Within r2SCAN+D3(BJ)-ATM, CaOCl [C2/m, no. 12] is found to have a calculated smallest direct gap of 3.697 eV.
Mn substituting for Ti in TiSi2 [P3212] (1 in 9) was studied in PBEsol, where its substitution energy equals 0.71 eV.
Within r2SCAN, a neutral Pt antisite on the Bi site (Pt(Bi)) (site 2 of 2) in PtPd12Bi3 [P4/mmm, no. 123] (32-atom host supercell) is found to have a mean outward shift of the defect site's first shell of neighbours of -0.051 Å and a largest shift of a host atom of 0.129 Å.
Within PBEsol, a neutral Ba monovacancy (V(Ba)) (site 1 of 2) in LiBa3Ta2O9 [P-3m1, no. 164] (30-atom host supercell) is found to have a density of states within about 0.4 eV of the Fermi level of 0.794 states/eV per atom.
Within HSE06, a CoPtNiAl(11-20) slab [R3m, no. 160] (5.4 Å thick film) (remark: doubtful: it includes the strain energy of another functional's geometry) is found to have a surface energy of 1.43 J/m2.
Within PET-MAD-S 1.6 (machine-learned potential), RbLiCl2 [P4/nmm] is found to have a volume of 26.1 Å³/atom.
Within HSE06, a TaV5C4(100) slab [C2/m, no. 12] (12.3 Å thick film) is found to have a calculated band gap of 0.00 eV.
Within PBEsol, the (11-20) surface of Ti2In [P63/mmc] (9.4 Å film) is found to have a work function of 4.45 eV.